Computed values

1. diamond cubic Si (space group Fd-3m), complex formed by substitutional Sb and interstitial C, charge 0, spin 1/2, about Cs symmetry, nucleus: Si with 1 C at 1.77 Å, 2 Si at 2.31 Å and 1 Sb at 2.67 Å, 2.74 Å from the atom with the most spin: hybrid DFT (HSE06) (remark: the isotropic part lacks core polarization) ²⁹Si A-tensor principal component of least magnitude -27.8 MHz, ²⁹Si principal hyperfine coupling constant (intermediate in magnitude) -29.1 MHz, largest-magnitude principal value of the ²⁹Si hyperfine tensor -30.1 MHz